| Formula | Case | Theory | Remark | Result |
|---|---|---|---|---|
| w-AlN | Ge–B complex ($\mathrm{Ge_{Al}}$–$\mathrm{B_{Al}}$), lowest-energy configuration for each charge state | r2SCAN | not checked against measurements | lowest of the three principal elastic dipole components, charge +1, Fermi level pinned to the VBM (positive = lattice dilation) -16.8 eV; second-largest principal value of the elastic dipole tensor P$_{ij}$ at q = +1 with the Fermi level at the valence band edge (positive sign for expansion) -15.5 eV; largest principal value of the elastic dipole tensor in charge state +1 with the Fermi level at the VBM (positive for lattice expansion) -5.4 eV |
| monoclinic HfO$_{2}$ | Cu–Si complex ($\mathrm{Cu_{i}}$–$\mathrm{Si_{Hf}}$), lowest-energy configuration for each charge state | HSE06 | the supercell may bias an open shell's anisotropy; not checked against measurements | variation in defect formation energy with Fermi level at the top of the valence band, charge state +2, isotropic volume change of -1.5% -9 meV; variation in defect formation energy with Fermi level at the top of the valence band, charge state +2, isotropic volume change of +1.5% -21 meV; E$_{form}$(ε$_{biax}$ = -2%) − E$_{form}$(ε$_{biax}$ = 0), (001) plane, q = +2, E$_{F}$ = E$_{V}$ -438 meV; E$_{form}$(ε$_{biax}$ = +2%) − E$_{form}$(ε$_{biax}$ = 0), (001) plane, q = +2, E$_{F}$ = E$_{V}$ 225 meV; formation energy change ΔE$_{form}$ at the VBM for defect charge +2 (uniaxial stress ∥ [100], -1% strain) -90 meV; formation energy change ΔE$_{form}$ at the VBM for defect charge +2 (uniaxial stress ∥ [100], +1% strain) 84 meV |
| amorphous In-Ga-Zn-O (In:Ga:Zn = 2:1:1) | O atom (bonded to 3 In; 3.20 Å from the defect) at an O vacancy holding one H (charge +1; as H on metal; the missing O was bonded to 3 In and 1 Zn; nearest metals Zn at 1.9 Å, In at 2.1 Å, In at 2.5 Å, In at 2.6 Å and Zn at 3.5 Å) | HSE06 on r2SCAN geometries | such values missed their lab check; a learned potential made the glass | ¹⁷O quadrupolar coupling constant C_Q 5.65 MHz |
| O vacancy in the vicinity of the a-InGaZn$_{4}$O$_{7}$/a-Al$_{2}$O$_{3}$ interface | z = 6.7 Å into a-InGaZn$_{4}$O$_{7}$ (z = 0 at interface 2), bonding neighbors: 1 Ga, 1 In, 1 Zn | r2SCAN | one site in one model; shallow levels aren't counted; a lower structure may be missing | stable charge state at the VBM of amorphous InGaZn$_{4}$O$_{7}$ 2 e; equilibrium charge state at E$_{F}$ = E$_{C}$ in a-InGaZn$_{4}$O$_{7}$ 0.00 e |
| second transition state in the aqueous oxidation of the Si-H bond of Si(SiH3)(OH)2-H (a cluster model of silicon) by HO2⁻ | 3 further explicit waters, etchant at 1 mol/L, multistep oxidation; at this point: H-O forms, Si-H breaks, O-O breaks and H transfer | B3LYP-D4/C-PCM | - | Si–H(leaving group) distance 1.617 Å; magnitude of the imaginary wavenumber 626 cm⁻¹ |
| diamond cubic Si | N–As complex ($\mathrm{N_{i}}$–$\mathrm{As_{Si}}$), lowest-energy configuration for each charge state | HSE06 | the pair may not be bound | defect relaxation volume in charge state +2 at E$_{F}$ = E$_{VBM}$ 8.2 Å³; Ω$_{rel}$ for q = +2 with E$_{F}$ at the conduction-band minimum 2.5 Å³; minimum dE_f/dε over defect orientations for biaxial tensile strain in the (001) plane, q = +2, E$_{F}$ at the VBM -154 meV/%; maximum dE_f/dε over defect orientations for biaxial tensile strain in the (001) plane, q = +2, E$_{F}$ at the VBM 112 meV/%; strain sensitivity of the defect formation energy under [110] uniaxial tensile stress, signed minimum over orientations (q = +2, Fermi level at VBM) -82 meV/%; max ∂E$_{form}$/∂ε for [110] uniaxial stress, tension positive, maximum taken over orientations, charge state q = +2, ε$_{F}$ = VBM 131 meV/% |
| electrode reaction [Au(OH)$_{4}$]⁻ + 2 H⁺ + 2 e⁻ = [Au(OH)$_{2}$]⁻ + 2 H$_{2}$O in water | - | ωB97M-V/C-PCM//B3LYP-D4 with no outer waters | the same calculation in ωB97M-V/SMD missed its lab check | standard electrode potential vs SHE 1.20 V |
| amorphous Ga-Zn oxide (Ga:Zn = 5:1) | O atom (bonded to 2 Ga and 1 Zn; 2.57 Å from the defect) at an O vacancy holding two H (charge +2; as one H on metal and a hydroxyl; the missing O was bonded to 3 Ga; nearest metals Ga at 1.8 Å, Ga at 1.9 Å, Ga at 2.2 Å, Ga at 3.4 Å and Ga at 3.7 Å) | HSE06 on r2SCAN geometries | such values missed their lab check; a learned potential made the glass | ¹⁷O quadrupolar coupling constant C_Q 4.83 MHz |